[DFT-HSE06] monoclinic SnWF5 [C2/c]: ε_inf = 2.98, index of refraction = 1.73, optical anisotropy Δn = 0.087, reflectance in the transparent region below the gap = 0.071, electronic polarizability = 10.0 Å³ per formula unit
[DFT-r2SCAN] tetragonal Zn3BeO4 [I-42m]: ε_inf = 3.89, lattice contribution to the permittivity ε_latt = 4.81, index of refraction = 1.97, optical anisotropy Δn = 0.001, reflectance in the transparent region below the gap = 0.107, electronic polarizability = 9.66 Å³ per formula unit
[DFT-HSE06] triclinic Ca5Ge3O11 [P-1]: ε_inf = 3.02, index of refraction = 1.74, optical anisotropy Δn = 0.029, reflectance in the transparent region below the gap = 0.073, electronic polarizability = 25.0 Å³ per formula unit
[DFT-r2SCAN] ZnSe [R3m]: ε_inf = 6.33, lattice contribution to the permittivity ε_latt = 2.98, index of refraction = 2.52, optical anisotropy Δn = 0.014, reflectance in the transparent region below the gap = 0.186, electronic polarizability = 6.95 Å³ per formula unit; vs lab value: ZnSe (F-43m): electronic permittivity 6.1 (300 K); ZnSe (phase not stated): refractive index 2.39 (single crystal, at 10600 nm, cubic)
[DFT-r2SCAN] monoclinic Pr2Ta2O7Cl2 [C2/m]: ε_inf = 4.53, lattice contribution to the permittivity ε_latt = 20.5, index of refraction = 2.13, optical anisotropy Δn = 0.077, reflectance in the transparent region below the gap = 0.130, electronic polarizability = 25.0 Å³ per formula unit
[DFT-HSE06] MgCr2O4 [Fd-3m]: ε_inf = 3.95, index of refraction = 1.99, optical anisotropy Δn = 0.000, reflectance in the transparent region below the gap = 0.109, electronic polarizability = 8.60 Å³ per formula unit; vs lab value: refractive index 2 (picrochromite, cubic, at 589 nm)
[r2SCAN+U and HSE06] rhombohedral ZnMn2GeO6 [R3]: ε_inf = 5.74, lattice contribution to the permittivity ε_latt = 9.82, index of refraction = 2.39, optical anisotropy Δn = 0.129, reflectance in the transparent region below the gap = 0.169, electronic polarizability = 14.8 Å³ per formula unit
[DFT-r2SCAN] monoclinic KLiSi2O5 [P21]: ε_inf = 2.40, lattice contribution to the permittivity ε_latt = 4.16, index of refraction = 1.55, optical anisotropy Δn = 0.013, reflectance in the transparent region below the gap = 0.046, electronic polarizability = 8.92 Å³ per formula unit; vs lab value: KLiSi2O5 (phase not stated): refractive index 1.536 (at 589 nm, least principal value)
[DFT-HSE06] LiMgAlH6 [P321]: ε_inf = 3.77, index of refraction = 1.94, optical anisotropy Δn = 0.036, reflectance in the transparent region below the gap = 0.102, electronic polarizability = 9.09 Å³ per formula unit
[DFT-r2SCAN] cubic CaTiF6 [Fm-3m] (remark: has imaginary modes): ε_inf = 2.05, lattice contribution to the permittivity ε_latt = 3.84, index of refraction = 1.43, optical anisotropy Δn = 0.000, reflectance in the transparent region below the gap = 0.032, electronic polarizability = 8.66 Å³ per formula unit
[DFT-HSE06] monoclinic Cs2SiSe4 [C2/m]: ε_inf = 3.98, index of refraction = 2.00, optical anisotropy Δn = 0.219, reflectance in the transparent region below the gap = 0.110, electronic polarizability = 29.1 Å³ per formula unit
[r2SCAN and HSE06] trigonal CsK2Yb(PO4)2 [P-3m1]: ε_inf = 2.64, lattice contribution to the permittivity ε_latt = 5.76, index of refraction = 1.63, optical anisotropy Δn = 0.020, reflectance in the transparent region below the gap = 0.057, electronic polarizability = 18.4 Å³ per formula unit
[r2SCAN and r2SCAN+rVV10] monoclinic Rb3SmP2S8 [P21]: ε_inf = 3.99, lattice contribution to the permittivity ε_latt = 3.82, index of refraction = 2.00, optical anisotropy Δn = 0.136, reflectance in the transparent region below the gap = 0.111, electronic polarizability = 44.1 Å³ per formula unit
[r2SCAN+U and HSE06] rhombohedral CaWF6 [R-3]: ε_inf = 2.06, lattice contribution to the permittivity ε_latt = 3.01, index of refraction = 1.43, optical anisotropy Δn = 0.014, reflectance in the transparent region below the gap = 0.032, electronic polarizability = 8.23 Å³ per formula unit
[DFT-r2SCAN] Ba3Si6O12N2 [P-3]: ε_inf = 2.97, lattice contribution to the permittivity ε_latt = 6.84, index of refraction = 1.72, optical anisotropy Δn = 0.001, reflectance in the transparent region below the gap = 0.070, electronic polarizability = 30.0 Å³ per formula unit
[DFT-r2SCAN] monoclinic BaScBSe4 [P21/m] (remark: has imaginary modes): ε_inf = 6.83, index of refraction = 2.61, optical anisotropy Δn = 0.208, reflectance in the transparent region below the gap = 0.199, electronic polarizability = 26.8 Å³ per formula unit, highest polar longitudinal optical phonon frequency = 604 1/cm